Calculated properties

Q: What does PBEsol give for C2 Ge1 W4 Zn1 in P-6m2?
A: The C33 is 335.1 GPa, the C44 is 139.3 GPa, the Poisson's ratio (Hill) is 0.299, the speed of sound (longitudinal, polycrystalline) is 5.161 km/s, the polycrystalline shear wave velocity is 2.766 km/s and the Debye temperature from elastic constants is 390.6 K.

Q: What does WC give for Ge1 Sc3 Te2 in Immm (on the lattice of Sc3SiTe2)?
A: The N(E) within ~0.2 eV of EF is 0.419 states/eV per atom.

Q: What does PBEsol give for Al1 As1 Ga2 Sb2 in I-4m2 (remark: without LO-TO splitting)?
A: The maximum zone-center phonon frequency (no LO-TO splitting) is 265 cm-1.

Q: What does HSE06 give for Pb3Cd2S2Se3 in R3m?
A: The effective mass of electrons is 0.17 m₀.

Task: estimate the PET-OMat-S (machine-learned potential) result for Al1 Cu1 Hg2 Se4 in I-42m.
Answer: Voigt–Reuss–Hill shear modulus 19.28 GPa, Hill Young's modulus EH 51.32 GPa, C11 65.33 GPa, C12 41.12 GPa, C13 43.75 GPa and C33 68.52 GPa

Task: estimate the r2SCAN result for In1 Rb2 Sb1 Te4 in P2/m (remark: doubtful: two programs disagree under PBEsol).
Answer: hole effective mass (harmonic mean over directions) 0.833 m₀

Q: What does r2SCAN give for Sr2CP2ClBr in Cm?
A: The hole effective mass (harmonic mean over directions) is 0.770 m₀.

Q: What does r2SCAN give for Ag2 La2 Si1 Zn1 in P3m1?
A: The volume is 24.1 Å^3/atom.